formula; system; functional; remark; initial-state O 1s binding-energy shift (relative to its element's mean in the defect-free film) [eV]; initial-state O 1s binding-energy shift (relative to the same atom without the defect) [eV]
a-InGaZnO4 at a low density of 5.24 g/cm³; "O atom (bonded to 2 Ga and 1 Zn; to 1 In, 2 Ga and 1 Zn without the defect; 3.11 Å from the defect) at an O vacancy holding one H (charge -1; as H on metal; the missing O was bonded to 2 In and 1 Zn; nearest metals In at 1.6 Å, In at 1.8 Å, Zn at 2.2 Å, Zn at 2.6 Å and In at 3.4 Å)"; r2SCAN meta-GGA; "not checked against measurements; a learned potential made the glass; metals trap two of the electrons, and in HSE06 such forms are almost never as stable as charge +1; without the cell's charged background, about 0.2 eV higher per unit of positive charge; with the core hole its sign may differ"; -0.06; 0.14